Task: estimate the HSE result for chalcopyrite As₂BeSi.
Answer: theoretical direct gap E_g^dir 1.66 eV and theoretical E_g^SOC 1.55 eV

Task: estimate the HSE result for Al₂PSb [#115].
Answer: theoretical direct gap E_g^dir 1.24 eV, crystal density 3.49 g/cm^3 and formation energy with respect to competing phases 77 meV/atom